Simulation summary

## LaSc3N4 (Cmmm), on the lattice of YSc3N4
PBE results
remark: doubtful
polycrystalline shear modulus in the Voigt-Reuss-Hill approximation: 128.8 GPa
polycrystalline Young's modulus (Hill): 325.1 GPa
polycrystalline Poisson's ratio ν (Hill average): 0.262
longitudinal sound speed in the polycrystalline material: 8.477 km/s
polycrystalline transverse sound velocity: 4.814 km/s
Debye temperature ΘD from the average sound velocity: 690.0 K

## B1 gallium nitride
HSE06 results
calculated band gap Eg: 1.87 eV
lab value: GaN (P63mc): band gap 3.4 eV (bulk)